Computed values

compound & system & functional & remark & result \\
\hline
Mo6 adsorbed on NH$_{2}$-terminated α-cristobalite SiO$_{2}$(101) with 4.9 groups per nm² & minimum-energy configuration found, non-reacted with the surface & HSE06+D3(BJ)//r2SCAN+rVV10 & the same calculation in r2SCAN+rVV10 missed its lab check; may include a change of the surface itself; rests on an intact structure that is metastable against reacting with the surface; the surface is metastable, as it has a lower form & per-atom atomization energy of the supported cluster, to free atoms and the bare surface 2.89 eV; ΔE of fission into supported clusters of size 4 and 2 3.98 eV \\
In6 on S-deficient monolayer MoS$_{2}$ (freestanding, one S vacancy per 16 top S sites) & minimum-energy configuration found, non-reacted with the surface & HSE06+D3(BJ)//r2SCAN+rVV10 & the same calculation in r2SCAN+rVV10 missed its lab check; a larger cell may hold a lower, longer shape; the program warned about an electronic state; the flat form isn't level & per-atom atomization energy of the supported cluster, to free atoms and the bare surface 2.44 eV \\
Ta_4 supported on non-terminated Si(100) with a p(2×2) buckled-dimer structure & minimum-energy configuration found, non-reacted with the surface & HSE06+D3(BJ)//r2SCAN+rVV10 & the same calculation in r2SCAN+rVV10 missed its lab check; an atom lies within the surface; the program warned about an electronic state; the flat form isn't level & per-atom atomization energy of the supported cluster, to free atoms and the bare surface 7.22 eV \\
a 2-atom Nb cluster on monolayer h-BN & lowest form found, unreacted with the surface & PBEsol & the same calculation in r2SCAN+rVV10 missed its lab check; the program warned about an electronic state & per-atom atomization energy of the supported cluster, to free atoms and the bare surface 3.39 eV \\